DFT results

| crystal | symmetry | system | theory | remark | result |
|---|---|---|---|---|---|
| arsenic mononitride | - | freestanding sheet | PBEsol | - | conduction band minimum below the vacuum level 3.32 eV |
| Bi1 Sb3 Te6 | No. 6 | - | PBE+D3(BJ) | - | enthalpy of formation -0.15 eV per atom |
| O1-CoO2 | P-3m1 | sheet, 3 layers | r²SCAN+rVV10 | - | calculated energy gap 0.00 eV |
| (11$\bar{2}$0)-oriented In1 O4 Sc1 Zn1 surface | No. 160 | 8.5 Å thick layer | PBEsol | - | ionisation energy 5.39 eV |
| (001)-oriented Au1 Ga1 surface | No. 62 | 6.3 Å thick layer | PBEsol | - | mean nearest-neighbour (NN) spacing 2.587 Å; slab thickness between the outermost nuclei 5.053 Å; smallest interatomic separation 2.580 Å |
| ordered Ge$_{0.7}$Si$_{0.3}$ | No. 44 | neutral Ge vacancy (site 2 of 4), periodic cell with 30 atoms | PBEsol | - | mean outward displacement of first-shell atoms from the defect site -0.562 Å; maximum host-atom displacement Δr$_{max}$ 1.964 Å |
| InB3N4 | P-43m | - | r²SCAN+D3(BJ) | doubtful: it includes the strain energy of another functional's geometry | enthalpy of mixing ΔH$_{mix}$ from the F$\bar{4}$3m end members BN and InN 743.0 meV atom⁻¹ |
| (010)-oriented ordered Ga$_{0.75}$Al$_{0.25}$As surface | No. 8 | 9.9 Å thick layer | PBE | - | ionisation energy 5.12 eV |
| ordered ZnS$_{0.8}$Se$_{0.2}$ | No. 160 | substitutional Cl on the S site (site 2 of 4), with 6.25% chlorine | PBEsol | - | a-axis lattice constant 3.857 Å; c lattice constant 46.95 Å; average nearest-neighbor distance at the 4-coordinate dopant site 2.564 Å; change in average atomic volume 1.525 % |
| ordered Hg$_{0.5}$Zn$_{0.5}$Se$_{0.5}$Te$_{0.5}$ | No. 160 | neutral Te-on-Se antisite, periodic cell with 28 atoms | PBEsol | - | mean outward displacement of first-shell atoms from the defect site 0.122 Å; maximum host-atom displacement Δr$_{max}$ 0.165 Å |
| ordered BeZn$_{2}$S$_{1.5}$Se$_{1.5}$ | No. 8 | - | PBEsol | - | atomic volume 18.9 Å³/atom |
| ordered CdS$_{0.5}$Se$_{0.5}$ | No. 6 | substitutional P on the Se site (site 2 of 4), 1-in-8 replacement | PBE+D3 | doubtful: it includes the strain energy of another functional's geometry | substitutional energy 2.12 eV |